Simulation summary

- zincite (zinc oxide), missing Zn atom next to Mg substituting for Zn (v_Zn–Mg_Zn), charge +1, spin 3/2, about Cs symmetry, nucleus: Zn with 4 O at 1.94 to 2.01 Å, 3.97 Å from the atom with the most spin, mean of 2 alike: PBEsol on HSE06 geometries (remark: the isotropic part lacks core polarization) isotropic part of the zinc-67 hyperfine coupling -5.19 MHz, Zn-67 anisotropic HFCC A_dip (A∥ = A_iso + 2A_dip) -0.55 MHz
- clean (110) surface of tungsten, reaction SiMe(NMe2)3 → C7H20N3Si* + H* (by C-H scission; SiMe(NMe2)3 = tris(dimethylamino)(methyl)silane), cell footprint 1.13 nm²: r2SCAN+rVV10 (remark: not checked against measurements) reaction energy with the products still adsorbed and the surface annealed, referenced to the separated reactants -2.82 eV